{"compound": "TiN", "space_group": "Fm-3m", "system": "randomly placed W atoms on Ti sites, 2.9 per 100 lattice sites, or 6% of the Ti sites", "method": "r2SCAN on PBEsol geometries", "approximate percentage of the projected density of states at EF on Ti atoms [%]": 83, "approximate percentage of the projected density of states at EF on N atoms [%]": 11, "approximate percentage of the projected density of states at EF on W atoms [%]": 5}
{"compound": "cubic NiAl", "space_group": "Pm-3m, #221", "system": "platinum atoms randomly occupying nickel lattice sites, c = 6.1/100 per lattice site, or 12% relative to Ni sites only", "method": "r2SCAN on PBEsol geometries", "approximate percentage of the projected density of states at EF on Ni atoms [%]": 83, "approximate percentage of the projected density of states at EF on Al atoms [%]": 9, "approximate percentage of the projected density of states at EF on Pt atoms [%]": 9}
{"compound": "Rh65Ti35 with an amorphous structure", "system": "melt-quench model", "method": "r2SCAN on PBEsol geometries", "remark": "one sample is partly crystalline; a learned potential made the glass", "rough fraction of the site-projected N(EF) on Rh sites [%]": 72, "rough fraction of the site-projected N(EF) on Ti sites [%]": 28}
{"compound": "CuAl2", "space_group": "I4/mcm", "system": "randomly placed Sb atoms on Al sites, 11.9 per 100 lattice sites, or 18% of the Al sites", "method": "r2SCAN on PBEsol geometries", "remark": "not fully relaxed", "approximate percentage of the projected density of states at EF on Cu atoms [%]": 49, "approximate percentage of the projected density of states at EF on Al atoms [%]": 34, "approximate percentage of the projected density of states at EF on Sb atoms [%]": 17}
{"compound": "cubic TaC", "space_group": "Fm-3m, #225", "system": "fluorine atoms randomly occupying carbon lattice sites, c = 12.0/100 per lattice site, or 24% relative to C sites only", "method": "r2SCAN on PBEsol geometries", "remark": "the lattice partly rebuilt itself on relaxing", "approximate percentage of the projected density of states at EF on Ta atoms [%]": 90, "approximate percentage of the projected density of states at EF on C atoms [%]": 8, "approximate percentage of the projected density of states at EF on F atoms [%]": 2}
{"compound": "cubic Al", "space_group": "Fm-3m, #225", "system": "copper atoms randomly occupying aluminum lattice sites, defect-to-lattice-site ratio 5.8:100", "method": "r2SCAN on PBEsol geometries", "approximate percentage of the projected density of states at EF on Al atoms [%]": 84, "approximate percentage of the projected density of states at EF on Cu atoms [%]": 16}
{"compound": "tetragonal Zr2Si", "space_group": "I4/mcm, #140", "system": "atomic site-swapping disorder, S_LRO = 0.74, versus 1 for the ordered crystal and 0 for random site occupancy", "method": "r2SCAN on PBEsol geometries", "approximate percentage of the projected density of states at EF on Zr atoms [%]": 96, "approximate percentage of the projected density of states at EF on Si atoms [%]": 4}
{"compound": "Ta2N", "space_group": "P-3m1", "system": "randomly placed F atoms on N sites, 3.0 per 100 lattice sites, or 9% of the N sites", "method": "r2SCAN on PBEsol geometries", "remark": "many defects may have changed form on relaxing", "approximate percentage of the projected density of states at EF on Ta atoms [%]": 95, "approximate percentage of the projected density of states at EF on N atoms [%]": 4, "approximate percentage of the projected density of states at EF on F atoms [%]": 1}
{"compound": "cubic CoSi2", "space_group": "Fm-3m, #225", "system": "copper atoms randomly occupying cobalt lattice sites, c = 12.1/100 per lattice site, or 36% relative to Co sites only", "method": "r2SCAN on PBEsol geometries", "approximate percentage of the projected density of states at EF on Co atoms [%]": 49, "approximate percentage of the projected density of states at EF on Si atoms [%]": 34, "approximate percentage of the projected density of states at EF on Cu atoms [%]": 17}
{"compound": "amorphous Ru35Mo65", "system": "melt-quenched", "method": "r2SCAN on PBEsol geometries", "remark": "not fully relaxed; a learned potential made the glass", "rough fraction of the site-projected N(EF) on Ru sites [%]": 37, "rough fraction of the site-projected N(EF) on Mo sites [%]": 63}
{"compound": "cubic Ir", "space_group": "Fm-3m, #225", "system": "random substitution of iridium by vanadium, defect-to-lattice-site ratio 2.9:100", "method": "r2SCAN on PBEsol geometries", "approximate percentage of the projected density of states at EF on Ir atoms [%]": 97, "approximate percentage of the projected density of states at EF on V atoms [%]": 3}
{"compound": "orthorhombic TiSi2", "space_group": "Fddd, #70", "system": "indium atoms randomly occupying silicon lattice sites, c = 2.9/100 per lattice site, or 4% relative to Si sites only", "method": "r2SCAN on PBEsol geometries", "approximate percentage of the projected density of states at EF on Ti atoms [%]": 81, "approximate percentage of the projected density of states at EF on Si atoms [%]": 16, "approximate percentage of the projected density of states at EF on In atoms [%]": 3}
{"compound": "cubic Mo", "space_group": "Im-3m, #229", "system": "argon atoms randomly occupying molybdenum lattice sites, defect-to-lattice-site ratio 3.0:100", "method": "r2SCAN on PBEsol geometries", "approximate percentage of the projected density of states at EF on Mo atoms [%]": 99, "approximate percentage of the projected density of states at EF on Ar atoms [%]": 1}